Computed values

Within r²SCAN, LaBiO3 (C2/c) is found to have an electron effective mass of 0.64 m_e.
Br₆Li₂Mn (R3̄) was studied in r²SCAN+U+rVV10, where its electron effective mass equals 1.90 m_e.
Within r²SCAN+rVV10, Al₂Mg₂Po₅ (P3̄m1) is found to have an electron effective mass of 0.07 m_e.
Within r²SCAN+rVV10, CeRb₂S₄Sc (P2/m) is found to have an electron effective mass of 0.79 m_e.